Calculated properties

Q: What does rev-vdW-DF2//r²SCAN+rVV10 give for BCl3 adsorbed on graphite(0001) (coverage 0.77 per nm², intact) (remark: not checked against measurements)?
A: The energy of adsorption, negative when adsorption is favorable is -0.40 eV.

Q: What does PBEsol give for the band of the bend of OH bonded to Si (the higher in wavenumber of 2 such; one mode per cell) at the reacting site after the step Mg-O-H* + Hf(NMe2)4 → Mg-O-Hf(NMe2)3* + HNMe2 (earlier: MgCp2 binds at O-H and loses Cp as CpH, then H2O replaces the grafted group's Cp with OH, releasing CpH) on α-cristobalite SiO2(101) with a single-silanol density of 4.9 nm⁻² (in-plane cell area of 1.6 nm²) (remark: not checked against measurements; the product may have lower forms)?
A: The surface-normal component of the infrared intensity per cell is 24 km/mol.

Q: What does r²SCAN molecular dynamics give for the recoil ejection of Hf from the surface of clean m-HfO2(-111) (kick 25° from the outward normal at a random open azimuth to the Hf atom, which has 6 Hf-O bonds to the surface and lies 0.91 Å below the highest atom, 1.31 nm² cell at 0 K, one trajectory after a recoil of 28.91 eV, the departing fragment being the kicked atoms with any ligands that hung on them, less any that have broken away) (remark: may be off, as the trajectory didn't conserve energy well)?
A: The surface-ward force on the departing fragment at 304.28 fs is -2.67 eV/Å and the surface-ward force on the departing fragment at 346.73 fs is 0.02 eV/Å.

Task: estimate the r²SCAN result for Sn_Mg in MgAl2O4 spinel.
Answer: Q_Bader(Sn), q = +2 2.49 e, Q_Bader(Sn), q = +1 1.97 e and Q_Bader(Sn), q = 0 1.48 e

Task: estimate the rev-vdW-DF2 result for the transition state for diffusion of H into the Co/Si-terminated CoSi2(110) surface (the most weakly bound atom of an adsorbed layer of 9.9 H atoms/nm² (8 per cell), with the others left on the surface, between its most stable site up to 2.15 Å deep and that 2.15 to 4.3 Å deep).
Answer: largest atomic displacement in the host lattice caused by all the cell's hydrogen atoms together 0.37 Å and host-lattice strain energy per cell due to all H atoms 0.72 eV

Task: estimate the rev-vdW-DF2 result for MoO2I(ads) → MoO2(ads) + I(ads) on tetragonal MoSi2(110) (Mo/Si termination) (remark: this method puts whole depositions too far uphill).
Answer: reaction energy with each species adsorbed separately 0.19 eV

Task: estimate the rev-vdW-DF2//r²SCAN+rVV10 result for the reaction PH2* + H* → PH* + H2(g) (elimination from an adsorbed fragment; the group's H leaves with the other site's H) at a threefold atom at the trench's edge and the dimer atom that it bears (Ga-PH2 and As-H) on β2 phase of the otherwise clean GaAs(001)-(2×4) surface (A = 2.55 nm² per surface cell) (remark: not checked against measurements; the path's product lies well above the lowest).
Answer: ΔE‡_rev (adsorbed products) 0.68 eV

Task: estimate the LAK on r²SCAN geometries result for a Ga atom (neighbours O at 1.85, 1.92, 1.94, 2.05 and 2.08 Å; nearest metal Ga at 2.79 Å; 5.01 Å from the defect) at an O vacancy holding one H (charge 0; as H on metal; the missing O was bonded to 4 Zn; nearest metals Zn at 1.5 Å, Zn at 1.6 Å, Zn at 1.8 Å, Zn at 2.4 Å and Zn at 3.5 Å) in amorphous Ga-Zn-O with Ga:Zn = 1:2 (remark: a learned potential made the glass; this form is never the stable one in HSE06).
Answer: local s spin magnetization inside the PAW sphere 0.002 electrons, p-projected spin density integrated over the atomic PAW sphere 0.002 electrons and d spin density integrated over the atom's PAW sphere 0.001 electrons

Q: What does HSE06 give for Al_Si + H near the SiO2/Si(001) interface (at a depth of 3.6 Å in the Si from interface 1) (remark: one site in one model; not checked against measurements)?
A: The defect binding energy (positive if binding is favorable) relative to H_i placed 7.1 Å inside the Si, with the Fermi energy at the VBM of Si is 1.10 eV, the hydrogen binding energy relative to its interstitial position 7.1 Å into the silicon (Fermi energy at the centre of the Si band gap, positive if favourable) is 1.22 eV and the binding energy EB in the n-type limit (EF at the Si CBM, reference: H interstitial 7.1 Å into the Si, positive means bound) is 0.56 eV.

Task: estimate the r²SCAN result for a gallium dangling bond back-bonded to three N atoms with an Cl atom added, near the interface of Si3N4 on the polar faces of Al0.25Ga0.75N (in Al0.25Ga0.75N, 0.6 Å from the metal-polar Al0.25Ga0.75N(0001)/Si3N4 interface (no. 1)) (remark: one site in one model; a metastable level in HSE06; the glass itself may hold the carrier; a lower structure may be missing; the passivant also bonds to other atoms; the carrier is trapped on other atoms nearby; the same calculation in HSE06 missed its lab check).
Answer: trap energy ET − EV for the +1/0 transition, with respect to the Al0.25Ga0.75N valence band 0.51 eV

Task: estimate the r²SCAN result for an O atom (bonded to 2 Ga and 1 Zn at 1.84 to 1.99 Å) in amorphous Ga-Zn oxide (Ga:Zn = 5:1) (defect-free, quenched sample 4) (remark: such values missed their lab check; a learned potential made the glass).
Answer: ¹⁷O quadrupolar coupling constant C_Q 6.14 MHz and electric-field-gradient (EFG) asymmetry η 0.37

Q: What does harmonic transition-state theory on RPBE//rev-vdW-DF2 give for the reaction Ni(Me-amd)2* → Ni(Me-amd)* + Me-amd* on Al/Ni-terminated NiAl(110) precovered with 2.4 Me-amd per nm² (1.64 nm² cell, Me-amd: N,N'-dimethylacetamidinate) (remark: the barrier may be far too high, as the path may not begin at the reactant's lowest pose; the saddle has no imaginary mode on a rigid slab; any barrier to entering the layer is left out; may be too fast, as any rise to the separated fragments isn't counted)?
A: The log10 of the unblocked reaction probability per gas-surface encounter at 300 °C (no blocking by the layer) is -41.1.

Task: estimate the RPBE//r²SCAN+rVV10 result for the ligand transfer F* + Hhfac → hfac* + HF, which hands hfac to a top In atom (originally bonded to 6 F) on InF3(01-12) (1.17 nm² cell) (remark: r2SCAN+rVV10 missed its lab check on barriers).
Answer: reverse barrier (from the adsorbed state) 0.34 eV

Task: estimate the HISS result for O interstitial in low-density amorphous InGaZnO4 (4.75 g/cm³) (site-averaged value) (remark: a learned potential made the glass; not checked against measurements; a lower hop is often missed).
Answer: lowest single-hop barrier (charge -2, the spare oxide ion moves on) 0.77 eV

Q: What does optB88-vdW on rev-vdW-DF2 geometries give for an ordered monolayer of the phosphonic acid C12H24F3O3P (R-PO(OH)2 → RPO3H* + ½ H2, R = 12,12,12-trifluorododecyl) on adsorbate-free Ni(111) surface (coverage 4.81 molecules nm⁻², 1 per surface cell) (remark: not checked against measurements; noisy by about 0.05 eV)?
A: The WF of the uncoated surface is 5.39 eV.

Q: What does rev-vdW-DF2 give for W substituting for Al at the coincidence interface of Al3Sc(111) with two sheets of graphene (one solute atom per 0.87 nm², matched at 3:16 surface cells, rotated by 30°, graphene strained by 1.8% and 1.8%) (remark: the same calculation in r2SCAN missed its lab check; an idealized interface, with no sites tried inside the graphene)?
A: The Δ(2γ_int) per solute atom in the Rice-Wang model, solute on the Al3Sc fracture surface (negative = embrittling) is 0.02 eV.

Task: estimate the rev-vdW-DF2 result for solid Sn(S2CNEt2)4 (C2/c phase, molecular solid, 2 formula units in each primitive cell).
Answer: average Sn-S bond distance 2.582 Å, intermolecular d_min(S···H) 2.70 Å, intermolecular d_min(C···H) 2.63 Å and minimum intermolecular H–H distance 2.19 Å

Q: What does r²SCAN+rVV10//rev-vdW-DF2 give for Sc(MeCp)3 adsorbed on Al/Sc-terminated Al3Sc(111) precovered with 15.3 Al per nm² (2.03 nm² cell) (remark: the same calculation in rev-vdW-DF2 missed its lab check on clean surfaces; the surface itself rearranges)?
A: The Ead (negative = bound) is -1.28 eV and the shift in adsorption energy vs. the clean surface (positive if weaker) is 0.36 eV.

Task: estimate the HSE06 on r²SCAN geometries result for an In atom (bonded to 5 O at 2.06 to 2.25 Å) in amorphous In-Ga-O with In:Ga = 3:1 (sample 6, generated by quenching, no defect introduced) (remark: such values missed their lab check, which had only other elements; a learned potential made the glass).
Answer: QCC C_Q for In-115 240 MHz

Task: estimate the r²SCAN result for an O atom (bonded to 3 Ga; 2.84 Å from the defect) at interstitial H (charge -1; as a hydroxyl; nearest metals Ga at 2.4 Å, Ga at 2.6 Å, Ga at 2.6 Å, Ga at 2.7 Å and Ga at 2.8 Å) in Ga2O3 (amorphous) (remark: not checked against measurements; a learned potential made the glass; metals trap two of the electrons; includes a lasting rearrangement of the glass; without the cell's charged background, about 0.2 eV higher per unit of positive charge; with the core hole its sign may differ).
Answer: initial-state O 1s core-level binding energy shift relative to the O average in the defect-free film 0.30 eV and initial-state chemical shift of the O 1s XPS binding energy from the same atom's defect-free value 0.20 eV

Q: What does harmonic transition-state theory on r²SCAN+rVV10//rev-vdW-DF2 give for PtF5(ads) → PtF4(ads) + F(ads) on the Pt(111) surface (remark: the same calculation in rev-vdW-DF2 missed its lab check on barriers)?
A: The log10 of the rate constant of the forward reaction in s⁻¹ at 200 °C is 6.8, the log10 of the rate constant of the forward reaction in s⁻¹ at 300 °C is 7.9, the log10 of the rate constant of the forward reaction in s⁻¹ at 400 °C is 8.6 and the lg(k_rev/s⁻¹) at 300 °C, site-normalised, unit coverages is 2.6.

Q: What does transition-state theory with Eckart tunneling on PBE0-D3(BJ)//ωB97X-D3(BJ) give for the gas-phase proton-transfer reaction Sn(CH3O)(CH3)3 + CH3OH → Sn(CH3O)2(CH3)2 + CH4 (remark: the same calculation in ωB97M-V missed its lab check on rates)?
A: The log₁₀ of the rate coefficient in cm³ molecule⁻¹ s⁻¹ at 100 °C in the high-pressure limit is -29.7, the log₁₀ of the rate coefficient in cm³ molecule⁻¹ s⁻¹ at 200 °C in the high-pressure limit is -26.6, the log₁₀ of the rate coefficient in cm³ molecule⁻¹ s⁻¹ at 300 °C in the high-pressure limit is -24.5 and the log₁₀ of the rate coefficient in cm³ molecule⁻¹ s⁻¹ at 400 °C in the high-pressure limit is -23.0.

Task: estimate the RPBE//r²SCAN+rVV10 result for the reaction SiH2Br2(g) → SiH2Br* + Br* (dissociative adsorption) at the two atoms of one dimer (bare Ge and bare Ge) on otherwise H-covered Ge(001)-2×1 (2.56 nm² cell) (remark: r2SCAN+rVV10 missed its lab check on barriers; a barrierless path may exist).
Answer: Ea from the adsorbed state 0.29 eV, ΔETS with reactants at infinite separation as reference 0.33 eV, energy barrier of the reverse step 1.23 eV and energetic span of the reaction path (largest rise from any state to a later one) 0.33 eV

Task: estimate the optB88-vdW//rev-vdW-DF2 result for CH3C(CH2)OH on W(110) (remark: the same calculation in rev-vdW-DF2 missed its lab check).
Answer: Ead (negative = bound) -1.93 eV and E_form (ref. CH4(g), H2O(g), H2(g)) 1.38 eV

Task: estimate the r²SCAN ΔSCF on r²SCAN+rVV10 geometries result for a C atom (in C4H10Al; bonded to 3 H and C, and to Cu of the surface; one of 2 alike) of reacted AlEt3 (split into C4H10Al (on Cu and O) and C2H5O (with O from the slab, with no bond to the surface)) on bare Cu2O(111) (coverage 0.81 per nm²) (remark: its lab check passed, but had no case like this; another termination may be more stable; the surface is metastable, as it has a lower form; other products may be lower).
Answer: C 1s binding energy (referenced to the vacuum level of the adsorbate-free surface, calibrated to one measured line) 290.29 eV

Q: What does r²SCAN+rVV10 give for Pca2₁ HfO2 with La on 9.38% and V on 9.38% of the cation sites (zero stress, one Hf26La3V3O64 SQS supercell, coherent switching, oxygen moving across the cation planes, Pbcm pathway) (remark: the polar phase is strongly distorted)?
A: The average relative displacement of anions and cations on polarization reversal is 0.871 Å and the effective charge of an anion over its travel is -2.06 e.

Q: What does HISS give for a near-interface O dangling bond bonded to two Hf for a-HfO2 on 1L-MoS2 (1.2 Å into the amorphous HfO2 from interface 1, total charge 0, reaction: O-H + H′2 → O-H′ + HH′) (remark: one path at one site in one model; not checked against measurements)?
A: The activation barrier in the forward direction is 1.42 eV, the ETS − EFS is 1.42 eV and the energy difference between final and initial states, E_f − Ei is 0.00 eV.

Task: estimate the DD-r²SCAN + one-dimensional multiphonon theory with HSE06 coupling result for V_O in rutile GeO2 (net spin moment: 1 μB for charge +1, 0 μB for charge 0) (remark: one charge is never the lowest (negative U); from an extrapolated curve; near or past the s-wave limit, so it only shows fast capture; such values missed their lab check badly, and real capture can be far faster).
Answer: σn(T = 300 K) for direct multiphonon capture of an electron at a defect of charge +1 5.5e-13 cm²

Q: What does r²SCAN give for interstitial H near the interface of SiO2 on relaxed Si0.5Ge0.5(001) (Si0.5Ge0.5 side of interface 1, 0.3 Å in, coordinated by 2 Si when charged +1 and by 1 Si when charged -1) (remark: one site in one model; a metastable level in HSE06; the same calculation in HSE06 missed its lab check)?
A: The trap energy ET − EV for the +1/0 transition, with respect to the Si0.5Ge0.5 valence band is 0.53 eV and the trap energy ET − EV for the 0/-1 transition, with respect to the Si0.5Ge0.5 valence band is 0.14 eV.

Task: estimate the B3LYP-D4/C-PCM result for the intermediate in the aqueous cleavage of the Si-N bond of SiH(OH)2-NHSiH3 (a cluster model of silicon nitride) by H3PO4 with H3O⁺ (3 further explicit waters, etchant at 1 mol/L, its parts already together, associative path; at this point: adduct).
Answer: d(Si–N) for the bond to the leaving group 1.998 Å

Q: What does r²SCAN with HSE06 band edges give for Fe_i in Ga7AlAs8 (space group F-43m) (alloy with ordered site occupancies) (remark: a lower state may be missing; spin-orbit coupling matters here, and is left out; less sure for a partly filled d or f shell; a charge may not be stable)?
A: The E(+1/+2) - E_VBM is 0.12 eV and the E_CBM - E(+1/+2) is 1.37 eV.

Task: estimate the LDA result for the bilayer with SnS2 below and PtSSe above, AbC BaC stacking, PtSSe layered Se-Pt-S from the bottom (stacking notation starts at the bottom, capitals mark anions, common in-plane lattice imposed on the layers) (remark: not checked against measurements).
Answer: E_VBM − E_vac (top side) -6.489 eV and E_CBM − E_vac (top side) -6.302 eV